Calculated properties

cubic AlAsO₄ (F-43m) was studied in r2SCAN+D3(BJ)-ATM, where its me* equals 0.52 m₀.
Within PBEsol+D3(BJ), tetragonal BeCaSnSiP₄ (I-4) is found to have a me* of 0.32 m₀.
Within GGA-PBEsol, orthorhombic BaMgSe₂ (Cmcm) is found to have a me* of 0.44 m₀.
tetragonal Ag₂CuAsS₄ (I-4) was studied in HSE, where its me* equals 0.19 m₀.
Within AM05, triclinic PbAg₂SiS₃Se (P1) is found to have a me* of 0.51 m₀.
Within r²SCAN, trigonal Cs₂LiInCl₆ (P-3m1) is found to have a me* of 0.76 m₀.
Within rVV10, monoclinic Nb₃VS₁₀ (Pm) (remark: doubtful: the gap is so narrow that the bands may be inverted) is found to have a me* of 0.38 m₀.
Pb4SnS4Se (R3m) was studied in r²SCAN (remark: doubtful), where its me* equals 0.15 m₀.
Within r²SCAN, rhombohedral Cd₂Mg₂ZnSe₅ (R3m) is found to have a me* of 0.16 m₀.
Ca2PbSnO6 (P21/c) was studied in HSE, where its me* equals 0.42 m₀.
Within GGA-PBEsol, monoclinic Cs₂SrPb₂Se₂S₂ (C2/m) (remark: doubtful) is found to have a me* of 0.36 m₀.
Within LDA, cubic Mg₃HgO₄ (P-43m) is found to have a me* of 0.22 m₀.